Calculated properties

## ZrO₂(1̄11) (monoclinic, clean surface), N atom (in C2H6N; bonded to 2 C, and to Zr of the surface; N-C 1.43 to 1.45 Å, N-surface Zr 2.13 Å) of the adsorbed product of the step Hf(NMe2)3* → Hf(NMe2)2* + NMe2* (earlier: Hf(NMe2)4 dissociates at its bond to NMe2), at a coverage of 0.75/nm²
PBEsol ΔSCF on r²SCAN+rVV10 geometries results
remark: not checked against measurements; the product may have lower forms
core-level N 1s binding-energy shift (relative to N bonded to 2 C and Hf in gaseous Hf(NMe2)4): -0.30 eV

## Si4O5N2 on Si(001), N atom (bonded to 3 Si at 1.72 to 1.77 Å; 3.8 Å from the defect's centre; 1.7 Å into the amorphous Si4O5N2 from the interface) at a Si dangling bond (backed by three Si, a model of the Pb1 centre) with added O (charge +1; 0.5 Å into the Si from the interface) in a stack
HSE06 ΔSCF results
remark: atoms' shifts narrowly missed their lab check; one small model of the interface
core-level N 1s binding-energy shift (relative to the same atom without the defect): 0.82 eV

## Si3N4 on the polar faces of Al0.25Ga0.75N, N atom (bonded to 3 Si at 1.66 to 1.76 Å; 5.3 Å from the defect's centre; 5.4 Å into the amorphous Si3N4 from the interface at the metal face (0001) of Al0.25Ga0.75N) at an N vacancy (charge 0; spin moment 1 μB; 3.7 Å into the amorphous Si3N4 from the interface at the N face (000-1) of Al0.25Ga0.75N) in a stack
r²SCAN ΔSCF on HSE06 geometries results
remark: atoms' shifts narrowly missed their lab check; one small model of the interface; the mean of any spin-split line; the carrier is trapped on other atoms nearby
core-level N 1s binding-energy shift (relative to the same atom without the defect): 0.09 eV

## clean Si(111)-(2×2) adatom–rest-atom surface, N atom (bonded to 2 H and C) of intact adsorbed aniline, at a coverage of 0.65/nm²
PBEsol ΔSCF on r²SCAN+rVV10 geometries results
remark: not checked against measurements; the real surface's full reconstruction is left out
core-level N 1s binding-energy shift (relative to N bonded to 2 H and C in gaseous aniline): -1.11 eV